LiTaNb2O8 in Cm, No. 8 was studied in r2SCAN, where its Γ-point frequency of the computational cell's topmost phonon branch equals 970.2 1/cm and its energy relative to the composition-weighted average of LiNb3O8 and LiTa3O8 in their Cm forms equals 8.018 meV per atom.

Within PBEsol, RbMgH3 in R-3m, No. 166 is found to have a Γ-point frequency of the computational cell's topmost phonon branch of 1360 1/cm.